According to binary-encounter-Bethe (BEB) theory on Hartree-Fock orbitals with an ωB97M-V threshold, gaseous Al(NEt2)2 (name: bis(diethylamido)aluminium) (remark: not checked against measurements) has an electron-impact TICS at 8 eV of 0.310 Å², an electron-impact TICS at 10 eV of 0.958 Å², an electron-impact TICS at 12 eV of 1.89 Å², an electron-impact TICS at 15 eV of 4.24 Å², an electron-impact TICS at 20 eV of 10.4 Å² and an electron-impact TICS at 30 eV of 19.6 Å².
At the binary-encounter-Bethe (BEB) theory on Hartree-Fock orbitals with an ωB97M-V threshold level, gaseous RuMe4 (name: tetramethylruthenium) (remark: not checked against measurements; Hartree-Fock's electronic state may differ from DFT's; may be too high, from the shift of the highest orbital) shows an electron-impact TICS at 8 eV of 0.247 Å², an electron-impact TICS at 10 eV of 1.45 Å², an electron-impact TICS at 12 eV of 2.58 Å², an electron-impact TICS at 15 eV of 4.64 Å², an electron-impact TICS at 20 eV of 9.08 Å² and an electron-impact TICS at 30 eV of 14.9 Å².
At the binary-encounter-Bethe (BEB) theory on Hartree-Fock orbitals with an ωB97M-V threshold level, gaseous BH2(PH3) (name: dihydrido(phosphine)boron) (remark: not checked against measurements) shows an electron-impact TICS at 8 eV of 0.266 Å², an electron-impact TICS at 10 eV of 0.715 Å², an electron-impact TICS at 12 eV of 1.07 Å², an electron-impact TICS at 15 eV of 1.91 Å², an electron-impact TICS at 20 eV of 3.67 Å² and an electron-impact TICS at 30 eV of 6.09 Å².
At the binary-encounter-Bethe (BEB) theory on Hartree-Fock orbitals with an ωB97M-V threshold level, gaseous Ni(CO)2(NH3) (name: amminedicarbonylnickel) (remark: not checked against measurements; its ionization threshold is unsure; Hartree-Fock's electronic state may differ from DFT's) shows an electron-impact TICS at 8 eV of 0.105 Å², an electron-impact TICS at 10 eV of 0.309 Å², an electron-impact TICS at 12 eV of 0.638 Å², an electron-impact TICS at 15 eV of 1.23 Å², an electron-impact TICS at 20 eV of 2.85 Å² and an electron-impact TICS at 30 eV of 6.27 Å².
According to binary-encounter-Bethe (BEB) theory on Hartree-Fock orbitals with an ωB97M-V threshold, gaseous MoCl3(NEt2) (name: trichloro(diethylamido)molybdenum) (remark: not checked against measurements; Hartree-Fock's electronic state may differ from DFT's) has an electron-impact TICS at 8 eV of 0.00516 Å², an electron-impact TICS at 10 eV of 0.200 Å², an electron-impact TICS at 12 eV of 0.533 Å², an electron-impact TICS at 15 eV of 2.65 Å², an electron-impact TICS at 20 eV of 8.28 Å² and an electron-impact TICS at 30 eV of 16.5 Å².
At the binary-encounter-Bethe (BEB) theory on Hartree-Fock orbitals with an ωB97M-V threshold level, gaseous InMe(AsH3) (name: (arsine)(methyl)indium) (remark: not checked against measurements) shows an electron-impact TICS at 8 eV of 0.297 Å², an electron-impact TICS at 10 eV of 1.05 Å², an electron-impact TICS at 12 eV of 1.95 Å², an electron-impact TICS at 15 eV of 3.64 Å², an electron-impact TICS at 20 eV of 6.71 Å² and an electron-impact TICS at 30 eV of 10.3 Å².
According to binary-encounter-Bethe (BEB) theory on Hartree-Fock orbitals with an ωB97M-V threshold, gaseous Zn(NMe2)2 (name: bis(dimethylamido)zinc) (remark: not checked against measurements) has an electron-impact TICS at 8 eV of 0.133 Å², an electron-impact TICS at 10 eV of 0.958 Å², an electron-impact TICS at 12 eV of 1.72 Å², an electron-impact TICS at 15 eV of 3.29 Å², an electron-impact TICS at 20 eV of 6.99 Å² and an electron-impact TICS at 30 eV of 12.7 Å².
At the binary-encounter-Bethe (BEB) theory on Hartree-Fock orbitals with an ωB97M-V threshold level, gaseous Ga(MeCp)Me (name: methyl(methylcyclopentadienyl)gallium) (remark: not checked against measurements) shows an electron-impact TICS at 8 eV of 0.223 Å², an electron-impact TICS at 10 eV of 1.13 Å², an electron-impact TICS at 12 eV of 2.26 Å², an electron-impact TICS at 15 eV of 4.05 Å², an electron-impact TICS at 20 eV of 8.15 Å² and an electron-impact TICS at 30 eV of 14.1 Å².
At the binary-encounter-Bethe (BEB) theory on Hartree-Fock orbitals with an ωB97M-V threshold level, gaseous Rh(C2H4) (name: (ethylene)rhodium) (remark: not checked against measurements; Hartree-Fock's electronic state may differ from DFT's) shows an electron-impact TICS at 8 eV of 0.0887 Å², an electron-impact TICS at 10 eV of 0.608 Å², an electron-impact TICS at 12 eV of 1.55 Å², an electron-impact TICS at 15 eV of 3.20 Å², an electron-impact TICS at 20 eV of 5.79 Å² and an electron-impact TICS at 30 eV of 9.21 Å².
According to binary-encounter-Bethe (BEB) theory on Hartree-Fock orbitals with an ωB97M-V threshold, gaseous W(CO)4(SMe2) (name: tetracarbonyl(dimethyl sulfide)tungsten) (remark: not checked against measurements; Hartree-Fock's electronic state may differ from DFT's) has an electron-impact TICS at 8 eV of 0.193 Å², an electron-impact TICS at 10 eV of 1.44 Å², an electron-impact TICS at 12 eV of 2.69 Å², an electron-impact TICS at 15 eV of 4.50 Å², an electron-impact TICS at 20 eV of 8.70 Å² and an electron-impact TICS at 30 eV of 16.3 Å².
At the binary-encounter-Bethe (BEB) theory on Hartree-Fock orbitals with an ωB97M-V threshold level, gaseous ZrMe (name: methylzirconium) (remark: not checked against measurements; Hartree-Fock's electronic state may differ from DFT's; a ground state's spin is unsure) shows an electron-impact TICS at 8 eV of 0.929 Å², an electron-impact TICS at 10 eV of 2.12 Å², an electron-impact TICS at 12 eV of 3.26 Å², an electron-impact TICS at 15 eV of 4.68 Å², an electron-impact TICS at 20 eV of 6.69 Å² and an electron-impact TICS at 30 eV of 8.69 Å².
According to binary-encounter-Bethe (BEB) theory on Hartree-Fock orbitals with an ωB97M-V threshold, gaseous Mn(OH) (name: hydroxomanganese) (remark: not checked against measurements; Hartree-Fock's electronic state may differ from DFT's) has an electron-impact TICS at 8 eV of 0.102 Å², an electron-impact TICS at 10 eV of 0.506 Å², an electron-impact TICS at 12 eV of 0.874 Å², an electron-impact TICS at 15 eV of 1.62 Å², an electron-impact TICS at 20 eV of 2.70 Å² and an electron-impact TICS at 30 eV of 4.14 Å².
At the binary-encounter-Bethe (BEB) theory on Hartree-Fock orbitals with an ωB97M-V threshold level, gaseous SbMe2 (name: dimethylantimony) (remark: not checked against measurements) shows an electron-impact TICS at 8 eV of 0.103 Å², an electron-impact TICS at 10 eV of 0.689 Å², an electron-impact TICS at 12 eV of 1.59 Å², an electron-impact TICS at 15 eV of 2.91 Å², an electron-impact TICS at 20 eV of 5.48 Å² and an electron-impact TICS at 30 eV of 8.75 Å².
At the binary-encounter-Bethe (BEB) theory on Hartree-Fock orbitals with an ωB97M-V threshold level, gaseous Mo(NtBu)2(NMe2)2 (name: bis(tert-butylimido)bis(dimethylamido)molybdenum) (remark: not checked against measurements; Hartree-Fock's electronic state may differ from DFT's) shows an electron-impact TICS at 8 eV of 0.221 Å², an electron-impact TICS at 10 eV of 0.842 Å², an electron-impact TICS at 12 eV of 2.15 Å², an electron-impact TICS at 15 eV of 5.51 Å², an electron-impact TICS at 20 eV of 14.9 Å² and an electron-impact TICS at 30 eV of 29.4 Å².
According to binary-encounter-Bethe (BEB) theory on Hartree-Fock orbitals with an ωB97M-V threshold, gaseous Si(NCO) (name: (isocyanato)silicon) (remark: not checked against measurements) has an electron-impact TICS at 8 eV of 0.250 Å², an electron-impact TICS at 10 eV of 0.690 Å², an electron-impact TICS at 12 eV of 1.08 Å², an electron-impact TICS at 15 eV of 1.97 Å², an electron-impact TICS at 20 eV of 3.45 Å² and an electron-impact TICS at 30 eV of 5.63 Å².
According to binary-encounter-Bethe (BEB) theory on Hartree-Fock orbitals with an ωB97M-V threshold, gaseous W(NH3) (name: amminetungsten) (remark: not checked against measurements; Hartree-Fock's electronic state may differ from DFT's) has an electron-impact TICS at 8 eV of 1.03 Å², an electron-impact TICS at 10 eV of 2.55 Å², an electron-impact TICS at 12 eV of 4.00 Å², an electron-impact TICS at 15 eV of 5.63 Å², an electron-impact TICS at 20 eV of 7.47 Å² and an electron-impact TICS at 30 eV of 9.55 Å².
At the binary-encounter-Bethe (BEB) theory on Hartree-Fock orbitals with an ωB97M-V threshold level, gaseous Rh(Me-amd)(C2H4)2 (name: (N,N'-dimethylacetamidinato)bis(ethylene)rhodium) (remark: not checked against measurements; Hartree-Fock's electronic state may differ from DFT's) shows an electron-impact TICS at 8 eV of 0.198 Å², an electron-impact TICS at 10 eV of 0.801 Å², an electron-impact TICS at 12 eV of 2.10 Å², an electron-impact TICS at 15 eV of 4.87 Å², an electron-impact TICS at 20 eV of 11.0 Å² and an electron-impact TICS at 30 eV of 20.4 Å².
According to binary-encounter-Bethe (BEB) theory on Hartree-Fock orbitals with an ωB97M-V threshold, gaseous MoCpF2 (name: (cyclopentadienyl)difluoromolybdenum) (remark: not checked against measurements; Hartree-Fock's electronic state may differ from DFT's; a ground state's spin is unsure) has an electron-impact TICS at 8 eV of 0.0447 Å², an electron-impact TICS at 10 eV of 0.431 Å², an electron-impact TICS at 12 eV of 1.02 Å², an electron-impact TICS at 15 eV of 2.14 Å², an electron-impact TICS at 20 eV of 5.00 Å² and an electron-impact TICS at 30 eV of 9.90 Å².
According to binary-encounter-Bethe (BEB) theory on Hartree-Fock orbitals with an ωB97M-V threshold, gaseous WCp(CO) (name: carbonyl(cyclopentadienyl)tungsten) (remark: not checked against measurements; Hartree-Fock's electronic state may differ from DFT's; a ground state's spin is unsure) has an electron-impact TICS at 8 eV of 0.279 Å², an electron-impact TICS at 10 eV of 0.945 Å², an electron-impact TICS at 12 eV of 2.20 Å², an electron-impact TICS at 15 eV of 4.01 Å², an electron-impact TICS at 20 eV of 7.54 Å² and an electron-impact TICS at 30 eV of 12.9 Å².
According to binary-encounter-Bethe (BEB) theory on Hartree-Fock orbitals with an ωB97M-V threshold, gaseous Ir(allyl) (name: (allyl)iridium) (remark: not checked against measurements; Hartree-Fock's electronic state may differ from DFT's) has an electron-impact TICS at 8 eV of 0.255 Å², an electron-impact TICS at 10 eV of 1.05 Å², an electron-impact TICS at 12 eV of 2.42 Å², an electron-impact TICS at 15 eV of 4.54 Å², an electron-impact TICS at 20 eV of 7.85 Å² and an electron-impact TICS at 30 eV of 12.2 Å².
According to binary-encounter-Bethe (BEB) theory on Hartree-Fock orbitals with an ωB97M-V threshold, gaseous GaMe2(NiPr2) (name: (diisopropylamido)dimethylgallium) (remark: not checked against measurements) has an electron-impact TICS at 8 eV of 0.0739 Å², an electron-impact TICS at 10 eV of 0.482 Å², an electron-impact TICS at 12 eV of 1.12 Å², an electron-impact TICS at 15 eV of 3.08 Å², an electron-impact TICS at 20 eV of 9.06 Å² and an electron-impact TICS at 30 eV of 17.8 Å².
At the binary-encounter-Bethe (BEB) theory on Hartree-Fock orbitals with an ωB97M-V threshold level, gaseous Ti(OMe)2 (name: dimethoxotitanium) (remark: not checked against measurements; Hartree-Fock's electronic state may differ from DFT's) shows an electron-impact TICS at 8 eV of 0.216 Å², an electron-impact TICS at 10 eV of 0.495 Å², an electron-impact TICS at 12 eV of 0.841 Å², an electron-impact TICS at 15 eV of 2.01 Å², an electron-impact TICS at 20 eV of 4.40 Å² and an electron-impact TICS at 30 eV of 8.12 Å².
At the binary-encounter-Bethe (BEB) theory on Hartree-Fock orbitals with an ωB97M-V threshold level, gaseous B(NH3) (name: ammineboron) (remark: not checked against measurements) shows an electron-impact TICS at 8 eV of 0.706 Å², an electron-impact TICS at 10 eV of 1.46 Å², an electron-impact TICS at 12 eV of 2.23 Å², an electron-impact TICS at 15 eV of 3.12 Å², an electron-impact TICS at 20 eV of 4.10 Å² and an electron-impact TICS at 30 eV of 5.53 Å².
At the binary-encounter-Bethe (BEB) theory on Hartree-Fock orbitals with an ωB97M-V threshold level, gaseous MoCl2(PMe3)2 (name: dichlorobis(trimethylphosphine)molybdenum) (remark: not checked against measurements; Hartree-Fock's electronic state may differ from DFT's; a ground state's spin is unsure) shows an electron-impact TICS at 8 eV of 0.170 Å², an electron-impact TICS at 10 eV of 0.643 Å², an electron-impact TICS at 12 eV of 2.17 Å², an electron-impact TICS at 15 eV of 6.21 Å², an electron-impact TICS at 20 eV of 14.5 Å² and an electron-impact TICS at 30 eV of 26.0 Å².
At the binary-encounter-Bethe (BEB) theory on Hartree-Fock orbitals with an ωB97M-V threshold level, gaseous MoH (name: molybdenum monohydride) (remark: not checked against measurements; Hartree-Fock's electronic state may differ from DFT's) shows an electron-impact TICS at 8 eV of 0.0915 Å², an electron-impact TICS at 10 eV of 0.474 Å², an electron-impact TICS at 12 eV of 1.37 Å², an electron-impact TICS at 15 eV of 2.69 Å², an electron-impact TICS at 20 eV of 4.26 Å² and an electron-impact TICS at 30 eV of 5.85 Å².
At the binary-encounter-Bethe (BEB) theory on Hartree-Fock orbitals with an ωB97M-V threshold level, gaseous HfF(OH)2 (name: fluorodihydroxohafnium) (remark: not checked against measurements; Hartree-Fock's electronic state may differ from DFT's) shows an electron-impact TICS at 8 eV of 0.156 Å², an electron-impact TICS at 10 eV of 0.517 Å², an electron-impact TICS at 12 eV of 0.819 Å², an electron-impact TICS at 15 eV of 1.36 Å², an electron-impact TICS at 20 eV of 2.84 Å² and an electron-impact TICS at 30 eV of 5.30 Å².
According to binary-encounter-Bethe (BEB) theory on Hartree-Fock orbitals with an ωB97M-V threshold, gaseous Zr(OiPr) (name: isopropoxozirconium) (remark: not checked against measurements; Hartree-Fock's electronic state may differ from DFT's) has an electron-impact TICS at 8 eV of 1.36 Å², an electron-impact TICS at 10 eV of 2.70 Å², an electron-impact TICS at 12 eV of 3.78 Å², an electron-impact TICS at 15 eV of 5.30 Å², an electron-impact TICS at 20 eV of 8.17 Å² and an electron-impact TICS at 30 eV of 11.9 Å².
According to binary-encounter-Bethe (BEB) theory on Hartree-Fock orbitals with an ωB97M-V threshold, gaseous HfCp2Me (name: bis(cyclopentadienyl)(methyl)hafnium) (remark: not checked against measurements; Hartree-Fock's electronic state may differ from DFT's) has an electron-impact TICS at 8 eV of 0.694 Å², an electron-impact TICS at 10 eV of 1.73 Å², an electron-impact TICS at 12 eV of 3.77 Å², an electron-impact TICS at 15 eV of 6.73 Å², an electron-impact TICS at 20 eV of 12.8 Å² and an electron-impact TICS at 30 eV of 21.5 Å².
According to binary-encounter-Bethe (BEB) theory on Hartree-Fock orbitals with an ωB97M-V threshold, gaseous Nb(NEt2) (name: (diethylamido)niobium) (remark: not checked against measurements; Hartree-Fock's electronic state may differ from DFT's) has an electron-impact TICS at 8 eV of 0.820 Å², an electron-impact TICS at 10 eV of 1.99 Å², an electron-impact TICS at 12 eV of 3.25 Å², an electron-impact TICS at 15 eV of 5.31 Å², an electron-impact TICS at 20 eV of 9.25 Å² and an electron-impact TICS at 30 eV of 14.6 Å².
At the binary-encounter-Bethe (BEB) theory on Hartree-Fock orbitals with an ωB97M-V threshold level, gaseous AlMe(tBu) (name: (tert-butyl)(methyl)aluminium) (remark: not checked against measurements) shows an electron-impact TICS at 8 eV of 0.375 Å², an electron-impact TICS at 10 eV of 0.929 Å², an electron-impact TICS at 12 eV of 1.63 Å², an electron-impact TICS at 15 eV of 3.26 Å², an electron-impact TICS at 20 eV of 7.23 Å² and an electron-impact TICS at 30 eV of 12.7 Å².
According to binary-encounter-Bethe (BEB) theory on Hartree-Fock orbitals with an ωB97M-V threshold, gaseous Si(NEt2) (name: (diethylamido)silicon) (remark: not checked against measurements) has an electron-impact TICS at 8 eV of 0.648 Å², an electron-impact TICS at 10 eV of 1.25 Å², an electron-impact TICS at 12 eV of 2.13 Å², an electron-impact TICS at 15 eV of 3.68 Å², an electron-impact TICS at 20 eV of 7.15 Å² and an electron-impact TICS at 30 eV of 12.1 Å².
According to binary-encounter-Bethe (BEB) theory on Hartree-Fock orbitals with an ωB97M-V threshold, gaseous Y(SH)2 (name: bis(sulfanyl)yttrium) (remark: not checked against measurements; Hartree-Fock's electronic state may differ from DFT's) has an electron-impact TICS at 8 eV of 0.575 Å², an electron-impact TICS at 10 eV of 1.18 Å², an electron-impact TICS at 12 eV of 2.56 Å², an electron-impact TICS at 15 eV of 4.87 Å², an electron-impact TICS at 20 eV of 8.10 Å² and an electron-impact TICS at 30 eV of 11.4 Å².